Task: estimate the HSE06 ΔSCF on r2SCAN+rVV10 geometries result for a surface Ti atom (bonded to 5 O, and to O of the adsorbate; 1.0 Å below the adsorbate-free surface's top heavy atom) beside the adsorbed product of the step MeOH → OMe* + H* (MeOH dissociates at a bond to H) on clean rutile-TiO2(110) slab (adsorption density 0.87 nm⁻²) (remark: its calibration, in a metal, may not carry over; the product may have lower forms; less sure, as electrons probably drifted into a level that the hole pulls down; less sure for a transition metal in a compound).
Answer: Ti 2p3/2 binding energy (referenced to the vacuum level of the adsorbate-free surface, calibrated to one measured line) 464.10 eV